DFT results

[HSE06 on r²SCAN+rVV10 geometries] polar orthorhombic (Pca21) ZrO2 with Ni on 9.38% of the cation sites and compensating vacancies on 4.69% of the O sites, stress-free, one quasi-random Zr29Ni3O61 cell, uniform polarization reversal through the tetragonal structure (remark: not checked against measurements; probably an upper bound): polarisation switching barrier = 20.7 meV per formula unit